r2SCAN gives trigonal ordered Mg0.25Cd0.25Hg0.5Se [P3m1, No. 156] (P3m1 ordered phase, 10% dissimilar pairs) a ΔE relative to the P3m1 ordered structure (20% unlike pairs) of -0.882 meV atom⁻¹.
SevenNet-0+D3(BJ) (machine-learned potential) gives trigonal ordered Mg0.2Hg0.8S [P3m1, No. 156] (P3m1 ordered phase, 10% dissimilar pairs) a ΔE relative to the P3m1 ordered structure (20% unlike pairs) of -2.501 meV atom⁻¹.
OFR2 gives trigonal TaMoSi2C4 [P3m1, No. 156] (P3m1 ordered phase, 10% dissimilar pairs) (remark: doubtful: it includes the strain energy of another functional's geometry) a ΔE relative to the P3m1 ordered structure (20% unlike pairs) of 10.07 meV atom⁻¹.
LDA gives trigonal W2MoSiC4 [P3m1, No. 156] (P3m1 ordered phase, 10% dissimilar pairs) (remark: doubtful: it includes the strain energy of another functional's geometry) a ΔE relative to the P3m1 ordered structure (20% unlike pairs) of -36.10 meV atom⁻¹.
HSE06+D3 gives trigonal Y2H2BrI3 [P-3m1, No. 164] (P-3m1 ordered phase, 5% dissimilar pairs) a ΔE relative to the P3m1 ordered structure (20% unlike pairs) of -0.053 meV atom⁻¹.
PBEsol gives trigonal Ga4NP2As [P3m1, No. 156] (P3m1 ordered phase, 10% dissimilar pairs) a ΔE relative to the P3m1 ordered structure (20% unlike pairs) of -0.819 meV atom⁻¹.
r2SCAN predicts that trigonal Hf2ZrSiC4 [P3m1, No. 156] (P3m1 ordered phase, 30% dissimilar pairs) has a ΔE relative to the P3m1 ordered structure (20% unlike pairs) of 1.096 meV atom⁻¹.
PET-OMat-S (machine-learned potential) gives NbMo2SiC4 [P3m1] (P3m1 order with 10% unlike pairs) a ΔE relative to the P3m1 ordered structure (20% unlike pairs) of -3.904 meV atom⁻¹.